| Compound | Space group | System | Functional | Remark | Result | lab value |
|---|---|---|---|---|---|---|
| N-niobium pentoxide | C2/m | +3% biaxial strain in the (100) plane, other dimensions held | PBEsol | - | energy relative to the unstrained cell 28.09 meV/atom; mean in-plane stress, positive in tension 9.917 GPa | - |
| ordered PuSe$_{0.25}$S$_{0.75}$ | Pm$\bar{3}$m | +1.6% biaxial strain in the (001) plane | SCAN+rVV10 | - | net magnetic moment 2.90 μB/atom | - |
| Ta$_{2}$Co$_{3}$NiSi$_{6}$ | R3m | - | r2SCAN | - | volume 13.8 Å³/atom | - |
| Sc$_{6}$Mn$_{3}$AlGa$_{2}$C$_{3}$ | C2/m | -1.6% uniaxial strain along [100] | MACE-MPA-0 (machine-learned potential) | - | energy relative to the unstrained cell 1.684 meV/atom; uniaxial stress, positive in tension -2.221 GPa | - |
| Zr$_{3}$NbMg$_{2}$C$_{2}$ | P$\bar{3}$m1 | P3m1 order with 0% unlike pairs | r2SCAN | - | formation energy -0.50 eV/atom | - |
| copper(I) telluride | Cmcm | -1% biaxial strain in the (010) plane | mBEEF | - | density of states within about 0.2 eV of the Fermi level 0.418 states/eV per atom | - |
| WV3O8 | Cmmm | +2% biaxial strain in the (001) plane, other dimensions held | PBEsol | - | density of states within about 0.4 eV of the Fermi level 0.500 states/eV per atom; spin polarisation near the Fermi level 58.54 %; largest spin moment on one atom 1.418 μB; energy relative to the unstrained cell 12.87 meV/atom; mean in-plane stress, positive in tension 10.13 GPa | - |
| CdHgSTe | P3m1 | +1.5% biaxial strain in the (11-20) plane | PET-MAD-S 1.6 (machine-learned potential) | without LO-TO splitting | highest zone-center phonon frequency 231 cm-1 | - |
| AgYTe$_{2}$ | I$\bar{4}$2d | - | PBEsol | - | shear modulus (Hill average) 3.44 GPa; Young's modulus (Hill average) 10.03 GPa; elastic constant C11 44.23 GPa; elastic constant C12 36.95 GPa; elastic constant C13 40.38 GPa | - |
| PuAl3 | Pm-3m | - | PBEsol | not the ground state | elastic Debye temperature 367.0 K | - |
| HfNi$_{2}$Zn | P4/mmm | - | PET-OMat-S (machine-learned potential) | without LO-TO splitting | highest zone-center phonon frequency 209 cm-1 | - |
| Ba$_{3}$NbFe$_{2}$S$_{9}$ | P$\bar{3}$m1 | at 2 GPa | AM05 | - | density of states within about 0.4 eV of the Fermi level 0.610 states/eV per atom; spin polarisation near the Fermi level -35.54 %; largest spin moment on one atom 2.836 μB | - |
| Cd4La3CePd8 | R-3m, no. 166 | - | PBEsol | - | formation energy -0.61 eV/atom | - |
| UAsSe | P4/nmm | - | PBEsol | - | transverse speed of sound in a polycrystal 2.264 km/s; elastic Debye temperature 272.3 K | - |
| GeH$_{3}$BCl$_{5}$NSi | P2$_{1}$/m | at 3 GPa | GLLB-SC | - | hole mass (harmonic mean over directions) 2.449 m_e | - |
| orthorhombic potassium cyanide | Pmmn | - | HSE06 | - | formation energy -0.30 eV/atom | KCN (Fm-3m): formation enthalpy -112.5 kJ/mol (298 K) |
| Hf$_{3}$Fe | Pm$\bar{3}$n | - | HISS | not the ground state | density of states within about 0.2 eV of the Fermi level 0.750 states/eV per atom; spin polarisation near the Fermi level -21.18 %; largest spin moment on one atom 3.088 μB | - |
| VPt4 | C2/m | - | rMS-RPBEl | - | density of states within about 0.4 eV of the Fermi level 1.102 states/eV per atom | - |
| Sr2MgSe3 | P-3m1 | - | PBEsol | - | elastic Debye temperature 277.2 K | - |
| Sr$_{2}$Pd$_{4}$ZnPb$_{3}$ | P$\bar{4}$m2 | - | LAK | - | calculated band gap 0.00 eV | - |
| ordered SnS$_{0.25}$Se$_{0.75}$ | C2/m | -2.4% uniaxial strain along [001] | r2SCAN | - | longest distance from Sn to its first shell of neighbours 3.007 Å; mean transverse strain 0.790 % | - |
| TaPtSe4 | P2/m | - | MS1 | doubtful: it includes the strain energy of another functional's geometry | formation energy -0.43 eV/atom | - |
| Co$_{6}$In$_{5}$Al | Cmmm | - | r2SCAN | - | density 9.136 g/cm³; mean distance to the nearest neighbour 2.603 Å; lattice constant a 4.334 Å; lattice constant b 13.03 Å; lattice constant c 6.147 Å; mean distance from the In site to its 8 nearest neighbours 2.674 Å | - |
| Ca2CrRh3 | R-3m | - | PBEsol | - | volume 17.1 Å³/atom | - |